First-principles data

At the r²SCAN+rVV10 level, Cd-substituted wurtzite ZnO (8.33% cation-site substitution) ((0001) film at -3% biaxial strain, one quasi-random Zn44Cd4O48 cell) (remark: not checked against measurements) shows a static relative permittivity εr normal to c at constant strain of 8.75 and a clamped static relative permittivity along the c axis of 9.29. According to r²SCAN on HSE06 geometries, interstitial C in diamond-cubic Ge (space group Fd-3m) (at the measured lattice, charge +1, spin 1/2, about C2v symmetry, nucleus: Ge with 4 Ge at 2.44 to 2.45 Å, 7.31 Å from the atom with the most spin, mean of 4 alike) has a spin-up minus spin-down electron count in the atom's Voronoi cell of 0.005 electrons. According to PBE0-D3(BJ)//ωB97X-D3(BJ), the gas-phase protolysis Pt(CH3)(cod)I + HI → Pt(cod)I2 + CH4 (cod: 1,5-cyclooctadiene) (remark: the same calculation in ωB97M-V missed its lab check on activation energies) has a singlet TS enthalpy relative to isolated reactants (T = 298 K) of 37.8 kJ mol⁻¹. According to r²SCAN, a Ga atom (neighbours O at 1.88, 1.92, 1.92 and 1.96 Å; H at 1.69 Å; nearest metal Zn at 2.80 Å; 1.69 Å from the defect) at interstitial H (charge -1; as H on metal; nearest metals Ga at 1.7 Å, Ga at 1.8 Å, Zn at 2.7 Å, Zn at 3.0 Å and Ga at 3.1 Å) in non-crystalline Ga-Zn oxide of metal composition Ga:Zn = 2:1 (remark: such values missed their lab check; a learned potential made the glass; usually not the lowest form at this charge) has a C_Q (e²qQ/h) of ⁷¹Ga of 11.6 MHz and an EFG tensor asymmetry of 0.79. According to HSE06 on r²SCAN geometries, a Ga atom (neighbours O at 1.83, 1.85, 1.89 and 1.94 Å; nearest metal Ga at 3.13 Å; 4.45 Å from the defect) at an O vacancy (charge +1; the missing O was bonded to 2 Ga and 1 Zn; nearest metals Ga at 1.7 Å, Ga at 2.5 Å, Zn at 2.6 Å, Ga at 2.9 Å and Ga at 3.5 Å) in non-crystalline In–Ga–Zn oxide with [In]:[Ga]:[Zn] = 1:4:1 (remark: not checked against measurements; a learned potential made the glass; it may ionize in a larger cell; this method's Ga and In couplings were 30 to 70% too small in two measured radicals; the isotropic part lacks core polarization; this form is never the stable one in HSE06) has an a_iso for ⁶⁹Ga of 160 MHz, a smallest-magnitude principal component of the ⁶⁹Ga HFC tensor of 156 MHz, an intermediate-magnitude principal component of the gallium-69 hyperfine interaction of 157 MHz and a ⁶⁹Ga hyperfine principal value (largest in magnitude) of 168 MHz. At the r²SCAN + defect scattering theory level, a complex of a vacancy on the ruthenium sublattice and carbon at an interstitial site in Ru2Si (space group No. 62) (vacancy on the 4c Ru site whose nearest neighbor is Si at 2.44 Å, in another hole beside the vacant site) (remark: not checked against measurements; less reliable, as a host atom has left its site) shows an orientationally averaged specific residual resistivity (dilute limit) of 68.8 μΩ cm per at.%, a dilute-limit defect resistivity per at.% for current along a of 95.8 μΩ cm per at.%, a b-axis residual resistivity per atomic percent in the dilute limit of 37.7 μΩ cm per at.% and a dilute-limit defect resistivity per at.% for current along c of 73.0 μΩ cm per at.%. According to ωB97M(2) with measured sublimation enthalpies and rev-vdW-DF2's formation energy of the solid, the net deposition reaction RuCl4 (g) + 7⁄6 Al(CH3)3 (g) -> RuAl (s) + 1⁄6 AlCl3 (g) + 7⁄2 CH3Cl (g) (remark: the same calculation in ωB97M-V missed its lab check) has a reaction enthalpy at 298 K of -3.26 eV. According to HSE06-D3//r²SCAN+rVV10, SiH2I2 adsorbed on silicon (100)-(2×1) with one NH2 and one H on every dimer, the NH2 groups lined up on the same side of the row (coverage 0.85 per nm², intact) (remark: not checked against measurements; at best metastable, as a reacted form is lower in r2SCAN+rVV10) has an Ead (negative values indicate attraction to the surface) of -0.80 eV.